Calculated properties

Q: What does HSE06 give for beta-NaFeO2-type MgN$_2$Sn?
A: The complexity factor of the electrons in HSE06 is 1, the electron mass in HSE06, in the lightest direction is 0.20 mₑ, the electron mass in HSE06, in the heaviest direction is 0.22 mₑ, the least vertical distance from the electrons' band to the next, near its edge, in HSE06 is 2.57 eV, the assured complexity factor of the electrons in HSE06 is 1 and the assured density-of-states mass of the electrons in HSE06 is 0.20 mₑ.

Q: What does HSE06 give for spinel Ga$_2$O$_4$Zn?
A: The complexity factor of the electrons in HSE06 is 1, the electron mass in HSE06, in the lightest direction is 0.28 mₑ, the electron mass in HSE06, in the heaviest direction is 0.28 mₑ, the assured complexity factor of the electrons in HSE06 is 1, the assured density-of-states mass of the electrons in HSE06 is 0.28 mₑ and the least vertical distance from the electrons' band to the next, near its edge, in HSE06, up to 5 eV is 3.57 eV.

Task: estimate the HSE06 result for orthorhombic LaGaO3 (Pnma).
Answer: complexity factor of the electrons in HSE06 1, electron mass in HSE06, in the lightest direction 0.39 mₑ, electron mass in HSE06, in the heaviest direction 0.56 mₑ, least vertical distance from the electrons' band to the next, near its edge, in HSE06 0.69 eV, assured complexity factor of the electrons in HSE06 1 and assured density-of-states mass of the electrons in HSE06 0.47 mₑ

Task: estimate the HSE06 result for orthorhombic N$_3$VZn$_2$ (No. 36).
Answer: complexity factor of the electrons in HSE06 1, electron mass in HSE06, in the lightest direction 0.61 mₑ, electron mass in HSE06, in the heaviest direction 1.00 mₑ, least vertical distance from the electrons' band to the next, near its edge, in HSE06 0.56 eV, assured complexity factor of the electrons in HSE06 1 and assured density-of-states mass of the electrons in HSE06 0.81 mₑ

Q: What does HSE06 give for tetragonal In$_2$MoO$_6$ (No. 136)?
A: The complexity factor of the electrons in HSE06 is 1.1, the electron mass in HSE06, in the lightest direction is 0.40 mₑ, the electron mass in HSE06, in the heaviest direction is 1.03 mₑ, the least vertical distance from the electrons' band to the next, near its edge, in HSE06 is 1.26 eV, the assured complexity factor of the electrons in HSE06 is 1.1 and the assured density-of-states mass of the electrons in HSE06 is 0.71 mₑ.

Task: estimate the HSE06 result for bromellite (BeO).
Answer: complexity factor of the electrons in HSE06 1, electron mass in HSE06, in the lightest direction 0.54 mₑ, electron mass in HSE06, in the heaviest direction 0.62 mₑ, assured complexity factor of the electrons in HSE06 1, assured density-of-states mass of the electrons in HSE06 0.59 mₑ and least vertical distance from the electrons' band to the next, near its edge, in HSE06, up to 5 eV 4.02 eV

Q: What does HSE06 give for trigonal O$_6$Sn$_2$Zr (No. 162)?
A: The complexity factor of the electrons in HSE06 is 1, the electron mass in HSE06, in the lightest direction is 0.39 mₑ, the electron mass in HSE06, in the heaviest direction is 0.42 mₑ, the least vertical distance from the electrons' band to the next, near its edge, in HSE06 is 1.64 eV, the assured complexity factor of the electrons in HSE06 is 1 and the assured density-of-states mass of the electrons in HSE06 is 0.39 mₑ.

Task: estimate the HSE06 result for orthorhombic AlNO$_2$Zn$_2$ (No. 36).
Answer: complexity factor of the electrons in HSE06 1, electron mass in HSE06, in the lightest direction 0.29 mₑ, electron mass in HSE06, in the heaviest direction 0.30 mₑ, assured complexity factor of the electrons in HSE06 1, assured density-of-states mass of the electrons in HSE06 0.29 mₑ and least vertical distance from the electrons' band to the next, near its edge, in HSE06, up to 5 eV 4.08 eV

Task: estimate the HSE06 result for orthorhombic O$_3$PbSr.
Answer: complexity factor of the electrons in HSE06 1, electron mass in HSE06, in the lightest direction 0.38 mₑ, electron mass in HSE06, in the heaviest direction 0.55 mₑ, least vertical distance from the electrons' band to the next, near its edge, in HSE06 2.46 eV, assured complexity factor of the electrons in HSE06 1 and assured density-of-states mass of the electrons in HSE06 0.45 mₑ

Task: estimate the HSE06 result for rhombohedral B$_2$BaO$_6$Pb (No. 148).
Answer: complexity factor of the electrons in HSE06 1.2, electron mass in HSE06, in the lightest direction 0.65 mₑ, electron mass in HSE06, in the heaviest direction 3.31 mₑ, assured complexity factor of the electrons in HSE06 1.2, assured density-of-states mass of the electrons in HSE06 1.03 mₑ and least vertical distance from the electrons' band to the next, near its edge, in HSE06, up to 5 eV 3.63 eV

Q: What does HSE06 give for HgGeN2 (Pna21)?
A: The complexity factor of the electrons in HSE06 is 0.9, the electron mass in HSE06, in the lightest direction is 0.14 mₑ, the electron mass in HSE06, in the heaviest direction is 0.16 mₑ, the least vertical distance from the electrons' band to the next, near its edge, in HSE06 is 2.76 eV, the assured complexity factor of the electrons in HSE06 is 0.9 and the assured density-of-states mass of the electrons in HSE06 is 0.14 mₑ.

Task: estimate the HSE06 result for Sn6SiO8 (F-43m).
Answer: complexity factor of the electrons in HSE06 3.9, electron mass in HSE06, in the lightest direction 0.49 mₑ, electron mass in HSE06, in the heaviest direction 0.49 mₑ, least vertical distance from the electrons' band to the next, near its edge, in HSE06 1.15 eV, assured complexity factor of the electrons in HSE06 3.9 and assured density-of-states mass of the electrons in HSE06 1.21 mₑ